With r²SCAN on r²SCAN+rVV10 geometries, we obtain for a C atom (bonded to H, N and C; one of 2 alike) of intact adsorbed pyridine on a-Al2O3 (7.2 OH/nm²) (θ = 0.90 nm⁻²) (remark: one small patch, and a learned potential made the glass; the surface is metastable, as it has a lower form; less sure, as electrons probably drifted into a level that the hole pulls down) a Q_Bader of C (final state, incl. core-hole charge) of -0.69 e and a Bader electron gain ΔN of the adsorbate in response to core ionization (overestimates the transferred charge) of 0.12.

With DFT-HSE06, we obtain for Ti on Si's site in diamond cubic Si in Fd-3m (neutral) (remark: from a small supercell, whose images affect the defect strongly) an isotropic on-site force constant of Ti of 11.1 eV/Å².